Formula; System; Theory; Remark; Isotropic hyperfine coupling constant of ¹⁷⁷Hf [MHz]; ¹⁷⁷Hf anisotropic hyperfine parameter b (A∥ = a + 2b) [MHz]
baddeleyite-type HfO₂; pair made of a carbon atom occupying an oxygen lattice site and a tantalum atom occupying a hafnium lattice site, charge -2, spin 1/2, on the O site with 4 Hf at a mean 2.20 Å, about C1 symmetry, nucleus: Hf with 7 O at 2.05 to 2.26 Å, 3.43 Å from the atom with the most spin; DFT-HSE06; "hardly checked against measurements for such a metal; the isotropic part lacks core polarization"; 14.0; 0.26